## hydroxylated (0001) slab of hexagonal La2O3 (OH coverage: 10.0 nm⁻²), Br atom (bonded to 2 La of the surface; accepting 2 H bonds from O) of reacted HBr (split into Br (on La) and H (on O)), adsorbed at a surface density of 0.83 × 10¹⁴ per cm²
r2SCAN ΔSCF on r2SCAN+rVV10 geometries results
remark: its lab check passed, but had no case like this; one of several forms of this termination; the surface is metastable, as it has a lower form; other products may be lower; a little less sure, as it converged slowly
E_B(Br 3d5/2) (adsorbate-free surface E_vac = 0, calibrated to one experimental line): 72.14 eV

## wurtzite Al0.67Sc0.33N(0001) sandwiched between short-circuited Ru(0001) electrodes, 8 cation planes thick, ordered alloy with zigzag chains of the rarer cation, hcp Ru strained to fit the film, abrupt single-domain model, with 1/3 N removed for each outermost cation at its top interface, polarized away from the top interface
PBEsol with a finer k-mesh on r2SCAN+rVV10 geometries results
remark: the same calculation in HSE06 missed its lab check
conduction-band offset from the electrode Fermi level (P away from the interface): 1.05 eV
E_C − E_F at the interface that the polarisation points towards: 1.45 eV
hole Schottky barrier height with polarization pointing away from the interface: 1.79 eV
hole SBH at the interface on the head side of the polarization vector: 1.39 eV

## a single Ti adatom at a B step (with a triangular microfacet) of Al(111)
transition-state theory on r2SCAN+rVV10 results
remark: this method missed its lab check on barriers; the adatom is metastable, as it's lower once it enters or rearranges the surface; functionals disagree on its spin
k_hop,down per path (T = 25 °C): 21 s⁻¹
k_hop,down per path (T = 100 °C): 3600 s⁻¹
k_hop,down per path (T = 250 °C): 1.3e+06 s⁻¹
k_hop,down per path (T = 400 °C): 3.3e+07 s⁻¹

## reaction Ru(cymene)(chd)* → Ru(cymene)* + chd* on Ru(0001) precovered with 5.7 NH per nm², 1.59 nm² cell, chd: 1,3-cyclohexadiene, cymene: p-cymene
optB88-vdW//rev-vdW-DF2 results
remark: the same calculation in rev-vdW-DF2 missed its lab check on clean surfaces' barriers; the barrier may be too high, as the path starts above the reactants' lowest state; the clean surface's value is doubtful; it binds differently on the clean surface
difference in gas-referenced transition-state energy between the covered and clean surfaces (covered − clean): 1.88 eV

## amorphous oxide of In and Ga in the atomic ratio 1:5, Ga atom (bonded to 4 O; 3.39 Å from the defect) at an O vacancy holding one H (charge +1; as H on metal; the missing O was bonded to 1 In and 2 Ga; nearest metals Ga at 2.0 Å, In at 2.1 Å, Ga at 3.0 Å, Ga at 3.1 Å and Ga at 3.6 Å)
r2SCAN results
remark: not checked against measurements; a learned potential made the glass; without the cell's charged background, about 0.2 eV higher per unit of positive charge; with the core hole its sign may differ
Ga 1s binding energy shift in the initial-state approximation, relative to the Ga mean in the pristine film: 0.88 eV
Ga 1s binding energy shift without final-state effects, relative to the same atom in the absence of the defect: 0.02 eV

## SiO2(101) surface (α-cristobalite) bearing 4.9 OH/nm² as single silanols, reaction O-InCl2* + Sb(SiMe3)3 → O-InCl(Sb(SiMe3)2)* + SiMe3Cl (ligand swap with a co-reactant; following O-H* + InCl3 → O-InCl2* + HCl; the grafted In is bonded to one O and one OH of the surface), in-plane supercell area 1.63 nm²
r2SCAN+rVV10 results
d(In-Sb) of the new bond, product: 2.72 Å

## dissociation of adsorbed SiBrCH3 into adsorbed SiCH3 and Br on W(110)
RPBE//rev-vdW-DF2 results
remark: no saddle, as the path falls straight to the products
energy of the highest point on the proposed path relative to the adsorbed reactant: 0.05 eV

## bilayer of GaSe-type Ga2SSe (Se-Ga-Ga-S from the bottom) on GaSe-type Ga2SSe (S-Ga-Ga-Se from the bottom) sliding from AbbA BaaB to AbbA CbbC stacking, stacking listed bottom to top, anions in uppercase
optB86b-vdW results
remark: not checked against measurements
lattice constant set equal to that of the freestanding monolayer: 3.684 Å

## initially bare GaAs(110), after adsorbing 11.8 H per nm², removal of one surface atom as GaH2(g), 1.35 nm² cell
rev-vdW-DF2//r2SCAN+rVV10 results
remark: not checked against measurements; a rebuilt layer, which a real surface needn't reach; an upper bound
lowest removal energy found among the sites, with any ligands supplied by the surface: 3.28 eV

## rutile GeO2 in P42/mnm, Nb on Ge's site, in its lowest form at each charge
HSE06 results
remark: not checked against measurements
Ω_rel for q = +1 with E_F at the valence-band maximum: 7.2 Å3
relaxation volume in charge state +1 with the Fermi level at the conduction band minimum: 15.7 Å3
strain derivative of the defect formation energy, dE_f/dε, for biaxial tension in the (001) plane, q = +1, E_F at the VBM: -119 meV/%
strain derivative of the defect formation energy under uniaxial tension along [100], charge state +1, Fermi level at the VBM: -33 meV/%

## a-In–Ga–Zn–O with cation ratio In:Ga:Zn = 5:1:6, O atom (neighbours In at 2.09 Å (which has 6 O), In at 2.12 Å (3 O), In at 2.17 Å (6 O); 3.52 Å from the defect) at an O vacancy with one H 2.7 Å away (charge -1; as H on metal; the missing O was bonded to 2 In and 2 Zn; the metals nearest to the vacant site are In at 1.7 Å, Zn at 1.9 Å, In at 2.0 Å, Zn at 2.7 Å and Ga at 3.6 Å)
r2SCAN results
remark: not checked against measurements; a learned potential made the glass; it may ionize in a larger cell; metals trap two of the electrons, and in HSE06 such forms are almost never as stable as charge +1; without the cell's charged background, about 0.2 eV higher per unit of positive charge; with the core hole its sign may differ
O 1s binding energy shift in the initial-state approximation, relative to the O mean in the pristine film: -0.98 eV
O 1s binding energy shift without final-state effects, relative to the same atom in the absence of the defect: -0.45 eV

## the aqueous cleavage of the B-O bond of B(OH)F-OSi(OH)3 (a cluster model of borosilicate glass) by HF with H3PO4, 3 further explicit waters, etchant at 1 mol/L, its parts already together, an alternative to the lowest path found, associative path
ωB97M-V/SMD//B3LYP-D4 results
remark: this method missed its lab check; rough, as a constrained structure stands in for a saddle
ΔG‡(25 °C, largest rise from reactants or any earlier minimum): 47.7 kJ mol⁻¹

## Ti2CN in I41/amd, vacancy-mediated migration of Ta, ordered compound, not a random alloy, X_Ti–V_Ti pair (X = migrating atom)
RPBE on r2SCAN geometries results
remark: not checked against measurements; activation energies built on it missed their lab check
E_m along [100]: 4.65 eV
E_m (3D), upper bound: 5.29 eV
E_saddle,max (solute hops) − E_min (solute–vacancy pair): 4.65 eV

## planar-constrained hexagonal h-GaN with 12.5% of the cations replaced by Li and 25% by Hf, cell and ions relaxed to zero stress, single Ga30Hf12Li6N48 SQS cell
r2SCAN+rVV10 results
remark: not checked against measurements
energy relative to the wurtzite phase: 145.3 meV per formula unit

## interstitial H near the Si(001)/Si3N4 interface, site in a-Si3N4 at 0.4 Å from interface no. 1, bound to 1 N in the +1 state and to 1 Si in the -1 state
HISS results
remark: one site in one model; shallow levels aren't counted; its depth differs with its charge
charge state of lowest formation energy with E_F at the silicon valence band edge: 1 e
stable charge q with the Fermi energy at the bottom of the Si conduction band: -1 e

## amorphous In2O3, O atom (bonded to 4 In; 3.68 Å from the defect) at an O vacancy (charge +2; the missing O was bonded to 3 In; nearest metals In at 2.1 Å, In at 2.2 Å, In at 2.4 Å, In at 2.8 Å and In at 3.3 Å)
LAK on r2SCAN geometries results
remark: such values missed their lab check; a learned potential made the glass
¹⁷O NMR quadrupolar coupling parameter C_Q: 1.22 MHz

## AlP (F-43m) with Be on 1.56% of the Al sites (3.8×10²⁰ cm⁻³), periodic array of neutral dopants, at the undoped r2SCAN lattice, no spin-orbit coupling
LAK on r2SCAN geometries results
remark: not checked against measurements
doping-induced valence band edge shift (aligned at the host cores): 0.065 eV
fraction of spectral weight preserved at the valence band edge: 94 %
VBM weight on Be: 1.0 %
conduction-band shift ΔE_c relative to the undoped crystal, aligned at the host cores: 0.038 eV
Bloch character retained by the conduction band edge: 100 %
Be share of the CB edge: 0.3 %

## reaction Ni(CH2CHCH2)Cp(g) + 2 SiH4(g) → NiSi2(s) + CpH(g) + 3/2 C2H2(g) + 9/2 H2(g)
CCSD(T) with measured sublimation enthalpies and rev-vdW-DF2's formation energy of the solid results
reaction enthalpy at 298 K: 1.27 eV

## Al3Cu2 in P-3m1, unsupported (11-20) film with a thickness of 0.82 nm, made, 4-layer slab
r2SCAN results
DOS at E_F: 0.254 states/(eV atom)

## La2Si2O7 with an amorphous structure, reaction La-O + NH3 → La-NH2 + H-O of one molecule with one La-O bond, for one 2.36 Å La–O bond chosen for its low-energy transition state, attacked La coordinated by 7 O, leaving O by 3 La, La–O–La angles 109° and 110° to that bond
rev-vdW-DF2 on r2SCAN+rVV10 geometries results
remark: the same calculation in r2SCAN+rVV10 missed its lab check on reaction energies; a learned potential made the glass; other bonds change too; the search is unsure in glasses with a metal; the attacked bond doesn't fully break
net reaction energy E_rxn (reference: molecule in vacuum and empty glass matrix, negative values favorable): -0.31 eV

## free-standing (011)-oriented film of polar orthorhombic HfO2 (Pmn21, 5 cation layers thick), indexed on a 3.4 × 5.1 × 3.8 Å cell, at -3% biaxial strain, bare, faces named by its polarization as cut
one-shot HSE06 on r2SCAN+rVV10 orbitals and geometries results
remark: not checked against measurements; the film left that phase as it relaxed, and what it became depends on the search; the k-mesh can miss a band edge
ionization energy (IE) of the surface toward which the polarization points: 7.99 eV
IP on the negative side of the polarization: 7.99 eV
electron affinity of the positive polar surface: 2.25 eV
depth of the conduction band minimum below the vacuum level of the negative polar face: 2.25 eV
calculated energy band gap (counting any surface states): 5.74 eV

## α-Al2O3 in R-3c, (Y_Al–Y_Al) defect complex, charge -1, spin 1/2, about C1 symmetry, nucleus: O with 3 Al at 1.79 to 1.97 Å and 1 Y at 2.11 Å, 3.25 Å from the atom with the most spin
HSE06 results
remark: the sign means little, as η is near 1
oxygen-17 quadrupole coupling constant (QCC): -3.14 MHz
electric field gradient asymmetry parameter: 0.90

## diamond cubic Si, (F_i–Se_Si) defect complex, ground-state configuration in each charge state
HSE06 results
remark: it may have changed its form; a charge isn't stable at this strain
defect level (+1/0) above E_v with -2% biaxial strain in the (001) plane, in the energetically preferred orientation: 0.923 eV
defect level (+1/0) above E_v with +2% biaxial strain in the (001) plane, in the energetically preferred orientation: 0.875 eV
defect level E(+1/0) − E_v in the most stable orientation, uniaxially stressed along [110] to +1% strain: 1.052 eV

## wurtzite GaN, (Mg_Ga–Cd_Ga) defect complex, charge -1, spin 1/2, about Cs symmetry, nucleus: Ga with 4 N at 1.93 to 1.96 Å, 5.12 Å from the atom with the most spin, mean of 2 alike
DD-PBE0 on HSE06 geometries results
remark: the isotropic part lacks core polarization
gallium-69 contact hyperfine constant: -10.4 MHz
dipolar hyperfine coupling T(⁶⁹Ga) (A∥ = A_iso + 2T): 1.93 MHz

## InGaZnO4 (R3m) with [Ta_In] = 4.9×10²⁰ cm⁻³ (4% of all In sites), ordered uncharged dopants in a crystal with separate gallium and zinc layers, r2SCAN-optimized lattice of the undoped material, spin-orbit effects ignored
LAK on r2SCAN geometries results
remark: not checked against measurements
scattering potential of the dopant for conduction electrons (product of cell volume and r.m.s. matrix element, wave vector change 0.50 Å⁻¹, 0.80 eV from the band edge): 30 eV Å³

## Rh(acac)(cod) adsorbed on Rh(211) precovered with 1.1 acac per nm², 1.78 nm² cell, acac: acetylacetonate, cod: 1,5-cyclooctadiene
optB88-vdW//rev-vdW-DF2 results
remark: the same calculation in rev-vdW-DF2 missed its lab check on clean surfaces
adsorption energy (negative values indicate binding): -3.56 eV
change in E_ads with respect to the pristine surface (positive = less strongly bound): -0.11 eV

## N on O's site near the interface of Al2O3 on GaN(0001), 1.1 Å into the amorphous Al2O3 from interface 1, the Ga face, (0001), of GaN against Al2O3, at a site bonded to 2 Al + 1 Ga
HSE06 results
remark: one site in one model; includes a wider rearrangement of the stack; its depth differs with its charge; this method missed its lab check
effective correlation energy U_eff at charge state +1: -1.46 eV
effective correlation energy U_eff at charge state 0: 2.14 eV

## WSi2 in I4/mmm, point defect Zr_W
RPBE on r2SCAN geometries results
remark: not checked against measurements; may not be converged with the cell's size
defect formation energy of dissolved Zr, chemical potentials fixed by bulk Zr and bulk W: 0.30 eV

## F-covered monoclinic HfO2(-111), 18.3 F atoms/nm², reaction Hf* + F* + CH3COOH(g) → Hf(CH3COO)* + HF(g) at a top Hf atom (originally bonded to 6 F; already out on the surface, 6.3 Å from its lattice site), with surface reconstruction, 1.31 nm² surface cell
rev-vdW-DF2//r2SCAN+rVV10 results
remark: not checked against measurements; the surface has many rebuilt forms, and lower ones may exist; the surface is metastable, as it has a lower form
ligand-uptake reaction energy: -0.40 eV

## h-BN in P63/mmc, C on B's site next to C on N's site, at the measured lattice, charge -1, spin 1/2, about C2v symmetry, nucleus: B with 3 N at 1.44 to 1.45 Å, 2.49 Å from the atom with the most spin, mean of 2 alike
r2SCAN on HSE06 geometries results
remark: in a test radical the isotropic part was over 25% off the all-electron value
isotropic component of the boron-11 hyperfine interaction: 5.90 MHz
¹¹B anisotropic hyperfine constant b (A∥ = a + 2b): 2.34 MHz

## Mg-Hf co-doped wurtzite AlN with 16.7% Mg and 16.7% Hf on the cation sites, (0001)-oriented film at -2% biaxial strain, single Al32Mg8Hf8N48 special quasirandom structure, lowest unconstrained polarization-switching path found for 48 formula units
r2SCAN+rVV10 results
volume per cation site at the transition state: 22.80 Å3
c/a at the transition state: 1.651
calculated energy band gap (at the transition state): 2.73 eV

## glassy Ga2O3, Ga atom (bonded to 5 O; 3.50 Å from the defect) at interstitial H (charge -1; as H on metal; nearest metals Ga at 1.6 Å, Ga at 2.8 Å, Ga at 2.9 Å, Ga at 3.0 Å and Ga at 3.2 Å)
HSE06 on r2SCAN geometries results
remark: such values missed their lab check; a learned potential made the glass; usually not the lowest form at this charge
⁷¹Ga quadrupole coupling C_Q (eQV_zz/h): 12.8 MHz